| crystal | system | method | remark | result |
|---|---|---|---|---|
| hydrogen-passivated silicon (001) 2×1 surface having SB steps with rebonded edge atoms | reaction AsH3(g) + H* → AsH2* + H2(g) (exchange with a surface group; the two bonds swap partners) at a surface Si atom that is rebonded to a step, cell cross-section 4.73 nm² parallel to the surface | transition-state theory on ωB97M-V//r2SCAN+rVV10 with a CCSD(T) cluster correction | not checked against measurements; a lower path may exist | log₁₀ of the rate of crossing the barrier from the gas, per free site, in s⁻¹, at p = 1 Torr and T = 400 °C -13.5; log₁₀ of the rate of crossing the barrier from the gas, per free site, in s⁻¹, at p = 1 Torr and T = 600 °C -9.6; log₁₀ of the rate of crossing the barrier from the gas, per free site, in s⁻¹, at p = 1 Torr and T = 800 °C -7.2; log₁₀ of the rate of crossing the barrier from the gas, per free site, in s⁻¹, at p = 1 Torr and T = 1000 °C -5.4; log10[k(400 °C)/s⁻¹], starting from the adsorbed state -6.4; log10[k(600 °C)/s⁻¹], starting from the adsorbed state -2.2 |
| α-cristobalite SiO2(101) with 4.9 single silanols per nm² | etch step (*O)HfF3 + HF(g) → *OH + HfF4(g) (HF breaking the last Hf-O back bond; once the site has reacted with 2 HF; Hf in place of the reacting Si atom; the site also has a dative bond to *OH), 1.63 nm² cell | transition-state theory on rev-vdW-DF2//r2SCAN+rVV10 | r2SCAN+rVV10 missed its lab check on barriers; the products lie above the transition state; the reference surface relaxed to a lower form | base-10 logarithm of the reaction rate in s⁻¹ per unoccupied site, starting from the gaseous reactant at 1 Torr and 250 °C 1.7; base-10 logarithm of the reaction rate in s⁻¹ per unoccupied site, starting from the gaseous reactant at 1 Torr and 600 °C 1.7; log base 10 of the per-second reaction rate constant of the adsorbed species at 25 °C 1.1; log base 10 of the per-second reaction rate constant of the adsorbed species at 250 °C 5.6; log base 10 of the per-second reaction rate constant of the adsorbed species at 600 °C 7.9 |
| Si0.5Ge0.5(100)-(2×1), with one F on each dimer atom | etch step F2(g) → F (on a further Ge) + F (on a further Si), with the surface's Ge-Si parted (the first reaction of F2 near the Si-Ge back bond of (*Ge)SiF3; once the site has reacted with 2 F2), at a site where one Ge atom starts bonded to Si at 2.36, Ge at 2.43, Ge at 2.44, Ge at 2.45 Å, 1.22 nm² cell | transition-state theory on HSE06-D3(BJ)//r2SCAN+rVV10 with a ωB97M-V cluster correction | r2SCAN+rVV10 missed its lab check on barriers; another bond may react more easily; one random arrangement of the alloy; the saddle may be that of another motion | log10 of the rate per vacant site in s⁻¹ for barrier crossing from the gas phase, 1 Torr and 25 °C 2.5; log10 of the rate per vacant site in s⁻¹ for barrier crossing from the gas phase, 1 Torr and 250 °C 2.9; log10 of the rate per vacant site in s⁻¹ for barrier crossing from the gas phase, 1 Torr and 600 °C 3.2 |
| β-Si3N4(0001) with OH and NH coverages of 6.0 and 6.0 nm⁻² | etch step (*N)SiF3 + HCl(g) → *NH + SiClF3(g) (HCl breaking the last Si-N back bond; once the site has reacted with 2 HF), computational cell spanning 1.50 nm² in the surface plane | transition-state theory on rev-vdW-DF2//r2SCAN+rVV10 | r2SCAN+rVV10 missed its lab check on barriers; the reference surface relaxed to a lower form; the surface is metastable, as it has a lower form | base-10 logarithm of the reaction rate in s⁻¹ per unoccupied site, starting from the gaseous reactant at 1 Torr and 25 °C -7.4; base-10 logarithm of the reaction rate in s⁻¹ per unoccupied site, starting from the gaseous reactant at 1 Torr and 250 °C -3.3; base-10 logarithm of the reaction rate in s⁻¹ per unoccupied site, starting from the gaseous reactant at 1 Torr and 600 °C -1.0; log base 10 of the per-second reaction rate constant of the adsorbed species at 25 °C -4.0; log base 10 of the per-second reaction rate constant of the adsorbed species at 250 °C 2.9; log base 10 of the per-second reaction rate constant of the adsorbed species at 600 °C 6.6 |
| clean Ge(001)-(2×1) | reaction SiHCl3(g) → SiCl3* + H* (dissociative adsorption) at neighbouring atoms of two dimers in one row (bare Ge and bare Ge), cell cross-section 2.56 nm² parallel to the surface | transition-state theory on r2SCAN+rVV10 | this method missed its lab check on barriers | log₁₀ of the rate of crossing the barrier from the gas, per free site, in s⁻¹, at p = 1 Torr and T = 300 °C 0.8; log₁₀ of the rate of crossing the barrier from the gas, per free site, in s⁻¹, at p = 1 Torr and T = 400 °C 0.8; log₁₀ of the rate of crossing the barrier from the gas, per free site, in s⁻¹, at p = 1 Torr and T = 500 °C 0.9; log10[k(300 °C)/s⁻¹], starting from the adsorbed state 8.6; log10[k(400 °C)/s⁻¹], starting from the adsorbed state 9.0; log10[k(500 °C)/s⁻¹], starting from the adsorbed state 9.4 |
| bare Si0.75Ge0.25(001)-2×1 surface, epitaxially strained to silicon (−1.0%) | reaction SiH2Cl2(g) → SiHCl2* + H* (dissociative adsorption) at the two atoms of one dimer (bare Si and bare Si), cell cross-section 2.36 nm² parallel to the surface | transition-state theory on rev-vdW-DF2//r2SCAN+rVV10 | r2SCAN+rVV10 missed its lab check on barriers; one random arrangement of the alloy | log₁₀ of the rate of crossing the barrier from the gas, per free site, in s⁻¹, at p = 1 Torr and T = 400 °C 1.1; log₁₀ of the rate of crossing the barrier from the gas, per free site, in s⁻¹, at p = 1 Torr and T = 600 °C 1.3; log₁₀ of the rate of crossing the barrier from the gas, per free site, in s⁻¹, at p = 1 Torr and T = 800 °C 1.4; log₁₀ of the rate of crossing the barrier from the gas, per free site, in s⁻¹, at p = 1 Torr and T = 1000 °C 1.5; log10[k(400 °C)/s⁻¹], starting from the adsorbed state 9.6; log10[k(600 °C)/s⁻¹], starting from the adsorbed state 10.2 |
| otherwise H-covered 4H-SiC(11-20) | reaction SiCl4(g) → SiCl3* + Cl* (dissociative adsorption; SiCl3 goes to the C atom and Cl to the Si atom) at two bonded surface atoms (bare Si and bare C), 1.07 nm² cell | transition-state theory on RPBE//r2SCAN+rVV10 | r2SCAN+rVV10 missed its lab check on barriers | log₁₀ of the rate of crossing the barrier from the gas, per free site, in s⁻¹, at p = 1 Torr and T = 1100 °C -3.1; log₁₀ of the rate of crossing the barrier from the gas, per free site, in s⁻¹, at p = 1 Torr and T = 1350 °C -2.3; log₁₀ of the rate of crossing the barrier from the gas, per free site, in s⁻¹, at p = 1 Torr and T = 1600 °C -1.7 |